Compound	Symmetry	System	Functional	Remark	Result
MnRu2Li	R-3m	at 3 GPa	PET-OMat-S (machine-learned potential)	-	atomic volume 12.0 Å³/atom
Pb3SnSe4	I-42m	on the lattice of Cd3SnSe4	r2SCAN meta-GGA	-	DOS within ~0.2 eV of EF 0.416 states/eV per atom
ordered BaSi₀.₂₅Ge₀.₇₅	Cm	-	r2SCAN meta-GGA	-	Debye temperature from elastic constants 207.1 K
UAgGa	P6₃/mmc	-	SevenNet-0 (machine-learned potential)	without LO-TO splitting	highest-frequency Γ mode without LO–TO splitting 150 cm^-1
YWF₆	Fm-3m	-	r2SCAN meta-GGA	-	DOS within ~0.2 eV of EF 1.712 states/eV per atom
Sr₂Ti₂Sb₂OF₂	I4/mmm	+2% (001) biaxial strain	SevenNet-0 (machine-learned potential)	-	atomic volume 20.3 Å³/atom
Fe3CoPdNi	P3m1	-	DFT (PBEsol)	-	bulk modulus B 206 GPa
Mg₄Ge₃Se₅Te₂	R3m	-1% (0001) biaxial strain	MACE-MPA-0 (machine-learned potential)	-	strain energy per atom 1.430 meV/atom; average in-plane stress (tensile positive) -0.985 GPa
CaCoF₅	C2/m	-	HSE06 hybrid DFT	-	calculated band gap 4.42 eV
PtCuAl₆	P4/mmm	at 12 gigapascals	BLYP	-	DOS within ~0.2 eV of EF 0.337 states/eV per atom
PbGe₃	P-4m2	-	r2SCAN meta-GGA	-	ρ 6.513 g/cm^3; average nearest-neighbor distance 2.560 Å; cell length a 4.224 Å; length of lattice vector c 6.074 Å; average distance from the Pb site to its 4 nearest neighbors 2.693 Å
Rb₄BeAsP	P1	-	MS1	doubtful: it includes the strain energy of another functional's geometry	E_form -0.43 eV/atom
Ga₅N₂PAs₂	R3m	under biaxial strain of -2.4% in the (0001) plane, other dimensions fixed	DFT (PBEsol)	-	DOS within ~0.2 eV of EF 0.051 states/eV per atom; strain energy per atom 14.21 meV/atom; average in-plane stress (tensile positive) -5.732 GPa
FeNi₅Al	P4/mmm	-	DFT-LDA	not the ground state	calculated band gap 0.00 eV
CsCoS₂	Immm	-	PBEsol+DMFT	-	largest lasting magnetic moment of any d shell in the paramagnetic regime 0.676 μB; largest instantaneous d-electron local moment 1.664 μB; quasiparticle mass renormalisation 1.648
TiRuSb₂O₈	Amm2	-	v2-sregTM	-	DOS within ~0.4 eV of EF 0.418 states/eV per atom
ZrNiGa	P6₃/mmc	-	HSE06 hybrid DFT	-	E_form -0.60 eV/atom
PtCo₄	I4/m	-	TASK	-	calculated band gap 0.00 eV
Cu₄PbGeS₄Se₂	Cm	-	BEEF-vdW	doubtful: it includes the strain energy of another functional's geometry	E_form -0.27 eV/atom
V₂Co	P-3m1	-	r2SCAN meta-GGA	doubtful	E_form -0.10 eV/atom
InSbSe₄	P-1	-	MACE-MPA-0 (machine-learned potential)	doubtful: it includes the strain energy of another functional's geometry	E_form -0.25 eV/atom
Ni2V2O7	C2/c	-	DFT (PBEsol)	not the ground state	E_form -1.74 eV/atom
Ta₂CrCu	P4/mmm	-	HISS	-	elastic tensor component C13 154.8 GPa; elastic tensor component C33 298.4 GPa; elastic tensor component C44 42.56 GPa; isotropic Poisson ratio (VRH) 0.380; isotropic aggregate VP 4.651 km s⁻¹; transverse elastic wave velocity in the polycrystal 2.043 km s⁻¹
Ti₂Si₂O₇	C2/m	+2.25% axial strain in the [010] direction	vdW-DF	-	net magnetic moment μ 0.18 μB per atom
HfTaNb₂Ni₄Si₈	I4mm	AFM stacking of FM (110) layers	DFT (PBEsol)	-	atomic volume 13.7 Å³/atom
MgCu₅S₅Se	P3m1	-0.75% (0001) biaxial strain	MS-PBEl	-	atomic volume 18.7 Å³/atom
UFeS₃	Cmcm	+0.8% axial strain in the [001] direction	DFT-LDA	-	DOS within ~0.2 eV of EF 1.372 states/eV per atom; spin polarization P close to the Fermi level 85.24 %; maximum local spin moment 1.562 μB; strain energy per atom 0.422 meV/atom; uniaxial stress (tension positive) 0.963 GPa
Sn₂TiS₃Te₃	P3m1	-	r²SCAN+rVV10	-	E_form -0.58 eV/atom
MnFeCo₂Pb₂	Pmc2₁	same cell size and shape as MnFeCo₂Ge₂	r2SCAN meta-GGA	-	DOS within ~0.4 eV of EF 0.534 states/eV per atom; spin polarization P close to the Fermi level -26.76 %; maximum local spin moment 3.054 μB
Ru₁₃Sn₃	Pm-3m	-	DFT (PBEsol)	-	ρ 11.77 g/cm^3; average nearest-neighbor distance 2.655 Å; cell length a 6.177 Å; avg. 1NN shell distance (Ru site) 2.814 Å
Ca2RhZnO6	C2/m	at 2.5 GPa	DFT-LDA	-	net magnetic moment μ 0.19 μB per atom
VCu₈	I4/mmm	-	DFT (PBEsol)	not the ground state	DOS within ~0.2 eV of EF 0.757 states/eV per atom; spin polarization P close to the Fermi level 31.82 %; maximum local spin moment 1.650 μB